Task: estimate the EV93 result for the (110) surface of Cl₂FRb (No. 123) (8.4-Å-thick slab).
Answer: E_vac − E_CBM 3.08 eV

Q: What does r2SCAN meta-GGA give for the (100) surface of O₈SrV₃ (No. 12) (12.9-Å-thick slab)?
A: The E_vac − E_CBM is 4.96 eV.

Task: estimate the r2SCAN meta-GGA result for the (110) surface of BiInMg (No. 216) (5.0-Å-thick slab).
Answer: E_vac − E_CBM 3.60 eV

Task: estimate the HSE06 hybrid DFT result for the (100) surface of AsPU (No. 129) (3.8-Å-thick slab) (remark: doubtful: a missing or small moment may come from starting with too little spin, or none).
Answer: E_vac − E_CBM 4.76 eV

Task: estimate the DFT (PBEsol) result for the (10-10) surface of CaLa2ZrO6 (R-3) (3.4 Å film).
Answer: E_vac − E_CBM 1.69 eV

Task: estimate the r2SCAN meta-GGA result for the (010) surface of CdGe₂O₅ (No. 2) (9.9-Å-thick slab).
Answer: E_vac − E_CBM 4.92 eV

Q: What does HSE12s give for the (100) surface of RbCl3 (P-1) (5.5 Å film)?
A: The E_vac − E_CBM is 4.00 eV.

Q: What does r2SCAN meta-GGA give for the (100) surface of AuBr₇Cs₂ (No. 139) (15.9-Å-thick slab)?
A: The E_vac − E_CBM is 5.23 eV.

Task: estimate the TPSS result for a nanosheet of S₄SnTe (No. 31) (2L).
Answer: E_vac − E_CBM 5.07 eV

Task: estimate the DFT-LDA result for the (0001) surface of As₃Bi (No. 166) (3.7-Å-thick slab).
Answer: E_vac − E_CBM 4.60 eV

Q: What does HISS give for the (001) surface of LuPO4 (I41/a) (5.5 Å film)?
A: The E_vac − E_CBM is 1.80 eV.

Task: estimate the HSE06 hybrid DFT result for the (001) surface of BrCuI₂ (No. 11) (10.3-Å-thick slab).
Answer: E_vac − E_CBM 5.50 eV